Relaxed structures from a DFT study of Mn on Ga's site next to P on N's site in GaN (P63mc)

They can include metastable forms, forms that only their symmetry keeps from distorting, and reference structures, such as a clean host or a free molecule. Many lattices were held, and may come from another functional. Learned potentials proposed many of the starting structures, and made any amorphous part.

A supercell with the defect (35 Ga, 1 Mn, 35 N and 1 P atoms, charge +2, net moment 2 μB), relaxed in r2SCAN:
72
Lattice="-7.9599 2.7574 5.1846 7.9599 -2.7574 5.1846 4.7759 8.2721 5.1846" pbc="T T T"
N 0.016 1.839 1.953
Ga -1.572 0.899 2.596
Ga 1.568 0.893 2.611
P 4.78 0.919 4.365
N 6.406 -1.904 4.549
N -1.609 0.913 4.544
N 1.516 0.922 4.546
N -3.188 3.68 4.495
N 3.15 3.736 4.55
N -0.001 3.676 4.55
Ga -3.192 1.837 5.088
Ga -1.592 4.598 5.087
Ga 4.777 -1.163 5.243
Ga -0.054 1.844 5.193
Ga 2.974 1.956 5.245
Ga 6.586 1.955 5.244
Ga 1.562 4.638 5.191
Ga 4.786 4.589 5.194
Ga 3.209 7.296 5.192
N -0.015 1.841 7.144
N -3.186 1.907 7.097
N -4.726 4.566 7.096
N -1.636 4.565 7.096
N 1.574 4.606 7.138
N 4.778 4.596 7.137
N 7.976 4.616 7.135
N -0.007 7.334 7.139
N 3.189 7.342 7.14
N 6.37 7.354 7.142
N 4.779 -0.956 7.155
N 3.151 1.856 7.158
N 6.406 1.856 7.156
Mn -3.183 3.684 7.411
Ga 4.778 0.921 7.708
Ga -1.566 0.903 7.8
Ga 1.573 0.904 7.787
Ga 7.988 0.911 7.786
Ga 0.028 3.656 7.797
Ga 3.184 3.703 7.78
Ga 6.373 3.703 7.779
Ga 9.557 3.681 7.783
Ga 1.595 6.44 7.79
Ga 4.773 6.428 7.788
Ga 7.928 6.428 7.799
Ga -4.763 6.469 7.801
Ga -1.596 6.463 7.8
Ga -0.022 9.179 7.78
N 1.583 0.914 9.734
N 0.081 3.675 9.731
N 3.211 3.683 9.727
N 6.359 3.67 9.725
N 9.546 3.692 9.728
N 1.604 6.441 9.736
N 4.78 6.433 9.736
N 7.92 6.378 9.732
N -1.545 6.49 9.733
N -3.165 9.169 9.727
N -0.005 9.211 9.726
Ga 3.17 1.846 10.271
Ga 0 1.837 10.376
Ga 1.649 4.61 10.374
Ga 4.789 4.602 10.373
Ga 7.942 4.556 10.375
Ga 3.193 7.349 10.372
Ga 0.041 7.394 10.373
Ga 6.36 7.352 10.379
Ga -1.6 10.107 10.373
N 1.609 4.589 12.323
N 4.78 4.59 12.327
N 3.18 7.363 12.322
N 6.364 7.352 12.324
Ga 4.775 6.437 12.967

A supercell with the defect (35 Ga, 1 Mn, 35 N and 1 P atoms, charge +2, net moment 2 μB), relaxed in HSE06:
72
Lattice="-7.9599 2.7574 5.1846 7.9599 -2.7574 5.1846 4.7759 8.2721 5.1846" pbc="T T T"
N 0.017 1.838 1.955
Ga -1.573 0.899 2.594
Ga 1.564 0.89 2.614
P 4.78 0.919 4.368
N -1.61 0.913 4.544
N 1.515 0.923 4.548
N -3.188 3.68 4.494
N 6.406 -1.905 4.551
N -0.002 3.675 4.551
N 3.15 3.738 4.552
Ga -3.192 1.836 5.08
Ga -1.591 4.598 5.079
Ga 4.777 -1.169 5.24
Ga -0.056 1.842 5.192
Ga 2.969 1.959 5.242
Ga 6.592 1.958 5.241
Ga 1.562 4.638 5.19
Ga 4.787 4.591 5.196
Ga 3.209 7.296 5.192
N -0.014 1.84 7.145
N -3.186 1.912 7.099
N -4.721 4.564 7.099
N -1.643 4.561 7.098
N 1.572 4.604 7.139
N 4.78 4.596 7.14
N 7.977 4.618 7.137
N -0.008 7.331 7.14
N 3.188 7.34 7.141
N 6.37 7.354 7.144
N 4.779 -0.957 7.152
N 3.152 1.856 7.155
N 6.407 1.856 7.153
Mn -3.183 3.683 7.388
Ga 4.779 0.921 7.702
Ga -1.561 0.902 7.804
Ga 1.576 0.904 7.786
Ga 7.988 0.911 7.785
Ga 0.031 3.652 7.799
Ga 3.185 3.703 7.779
Ga 6.374 3.703 7.778
Ga 9.557 3.682 7.783
Ga 1.593 6.438 7.79
Ga 4.772 6.428 7.789
Ga 7.922 6.427 7.804
Ga -4.761 6.476 7.805
Ga -1.598 6.468 7.804
Ga -0.021 9.178 7.778
N 1.585 0.916 9.735
N 0.083 3.675 9.732
N 3.212 3.684 9.728
N 6.358 3.669 9.726
N 9.544 3.691 9.729
N 1.603 6.441 9.739
N 4.779 6.433 9.738
N 7.92 6.376 9.735
N -1.544 6.492 9.735
N -3.165 9.171 9.729
N -0.005 9.212 9.726
Ga 3.171 1.847 10.264
Ga 0.001 1.836 10.377
Ga 1.649 4.609 10.374
Ga 4.788 4.602 10.373
Ga 7.94 4.554 10.375
Ga 3.191 7.349 10.371
Ga 0.04 7.397 10.373
Ga 6.359 7.352 10.381
Ga -1.599 10.108 10.373
N 1.61 4.589 12.325
N 4.781 4.592 12.329
N 3.18 7.364 12.323
N 6.365 7.352 12.325
Ga 4.775 6.439 12.967

A supercell with the defect (35 Ga, 1 Mn, 35 N and 1 P atoms, charge +2, net moment 2 μB), relaxed in PBEsol:
72
Lattice="-7.9599 2.7574 5.1846 7.9599 -2.7574 5.1846 4.7759 8.2721 5.1846" pbc="T T T"
N 0.016 1.839 1.954
Ga -1.571 0.899 2.596
Ga 1.571 0.894 2.611
P 4.779 0.919 4.341
N 6.405 -1.902 4.549
N -1.609 0.914 4.544
N 1.518 0.922 4.546
N -3.189 3.68 4.49
N -0.001 3.676 4.551
N 3.151 3.736 4.55
Ga -3.192 1.839 5.089
Ga -1.594 4.597 5.089
Ga 4.777 -1.163 5.245
Ga -0.054 1.844 5.194
Ga 2.974 1.956 5.246
Ga 6.585 1.954 5.246
Ga 1.561 4.637 5.191
Ga 4.786 4.588 5.195
Ga 3.208 7.297 5.192
N -0.015 1.841 7.144
N -3.186 1.912 7.098
N -4.722 4.564 7.098
N -1.639 4.562 7.097
N 1.574 4.605 7.138
N 4.778 4.596 7.138
N 7.975 4.616 7.136
N -0.007 7.334 7.139
N 3.189 7.342 7.14
N 6.371 7.354 7.142
N 4.779 -0.958 7.155
N 3.15 1.856 7.157
N 6.407 1.856 7.156
Mn -3.182 3.684 7.403
Ga 4.778 0.921 7.704
Ga -1.568 0.905 7.801
Ga 1.573 0.905 7.788
Ga 7.988 0.91 7.787
Ga 0.025 3.657 7.797
Ga 3.184 3.703 7.781
Ga 6.373 3.704 7.78
Ga 9.557 3.681 7.783
Ga 1.594 6.44 7.79
Ga 4.774 6.429 7.789
Ga 7.929 6.43 7.8
Ga -4.762 6.468 7.801
Ga -1.597 6.46 7.8
Ga -0.022 9.179 7.78
N 1.584 0.915 9.735
N 0.079 3.675 9.731
N 3.211 3.683 9.728
N 6.359 3.67 9.726
N 9.546 3.692 9.728
N 1.604 6.441 9.737
N 4.78 6.433 9.736
N 7.921 6.38 9.733
N -1.546 6.488 9.733
N -3.165 9.169 9.728
N -0.005 9.211 9.727
Ga 3.172 1.845 10.273
Ga 0.001 1.837 10.378
Ga 1.648 4.61 10.375
Ga 4.788 4.602 10.375
Ga 7.942 4.556 10.375
Ga 3.192 7.349 10.372
Ga 0.041 7.394 10.374
Ga 6.36 7.352 10.38
Ga -1.6 10.107 10.374
N 1.608 4.589 12.323
N 4.78 4.59 12.328
N 3.18 7.363 12.322
N 6.364 7.352 12.324
Ga 4.775 6.437 12.968

A supercell with the defect (35 Ga, 1 Mn, 35 N and 1 P atoms, charge +2, net moment 2 μB), relaxed in RPBE:
72
Lattice="-7.9599 2.7574 5.1846 7.9599 -2.7574 5.1846 4.7759 8.2721 5.1846" pbc="T T T"
N 0.017 1.839 1.954
Ga -1.57 0.9 2.596
Ga 1.572 0.894 2.611
P 4.779 0.919 4.347
N 6.406 -1.902 4.549
N -1.609 0.913 4.544
N 1.518 0.921 4.546
N -3.189 3.68 4.491
N 0 3.675 4.551
N 3.152 3.735 4.55
Ga -3.192 1.838 5.087
Ga -1.593 4.597 5.087
Ga 4.777 -1.159 5.244
Ga -0.054 1.844 5.195
Ga 2.977 1.954 5.245
Ga 6.582 1.952 5.245
Ga 1.562 4.638 5.192
Ga 4.787 4.586 5.194
Ga 3.209 7.295 5.192
N -0.015 1.841 7.144
N -3.186 1.906 7.098
N -4.727 4.567 7.098
N -1.634 4.565 7.097
N 1.573 4.606 7.139
N 4.778 4.596 7.138
N 7.976 4.616 7.136
N -0.007 7.333 7.139
N 3.189 7.342 7.14
N 6.371 7.355 7.142
N 4.779 -0.956 7.156
N 3.151 1.855 7.158
N 6.405 1.855 7.157
Mn -3.182 3.684 7.404
Ga 4.778 0.921 7.703
Ga -1.569 0.905 7.801
Ga 1.572 0.904 7.788
Ga 7.988 0.91 7.787
Ga 0.025 3.657 7.797
Ga 3.184 3.704 7.78
Ga 6.374 3.704 7.779
Ga 9.557 3.68 7.782
Ga 1.595 6.44 7.79
Ga 4.775 6.429 7.789
Ga 7.93 6.431 7.8
Ga -4.762 6.467 7.802
Ga -1.597 6.459 7.801
Ga -0.022 9.178 7.779
N 1.582 0.915 9.736
N 0.079 3.674 9.731
N 3.211 3.684 9.728
N 6.359 3.671 9.726
N 9.546 3.693 9.728
N 1.604 6.441 9.737
N 4.781 6.433 9.736
N 7.92 6.382 9.733
N -1.546 6.488 9.733
N -3.165 9.168 9.727
N -0.007 9.211 9.726
Ga 3.17 1.846 10.271
Ga -0.001 1.838 10.378
Ga 1.648 4.61 10.375
Ga 4.789 4.603 10.375
Ga 7.942 4.556 10.376
Ga 3.193 7.349 10.372
Ga 0.041 7.394 10.374
Ga 6.361 7.354 10.38
Ga -1.601 10.107 10.374
N 1.608 4.588 12.323
N 4.78 4.589 12.328
N 3.179 7.363 12.322
N 6.364 7.352 12.324
Ga 4.774 6.437 12.967
